First-principles data

Q: What does r²SCAN+rVV10//rev-vdW-DF2 give for H2O* → OH* + H* on Rh(111) with 1.3 hfac ligands per nm² preadsorbed (1.57 nm² cell, hfac: hexafluoroacetylacetonate) (remark: the same calculation in rev-vdW-DF2 missed its lab check on clean surfaces' barriers; any barrier to entering the layer is left out; the slab's lower magnetic state isn't used)?
A: The Ea,app (from the gas-phase reactant) is 0.13 eV.

Task: estimate the RPBE//rev-vdW-DF2 result for the reaction Mo(CH2CHCH2)Cp(CO)2* → MoCp(CO)2* + CH2CHCH2* on Mo(110) precovered with 9.1 CO per nm² (slab area 1.75 × 10⁻¹⁴ cm² per cell) (remark: the barrier may be far too high, as the path may not begin at the reactant's lowest pose; any barrier to entering the layer is left out).
Answer: Ea,app (from the gas-phase reactant) 2.31 eV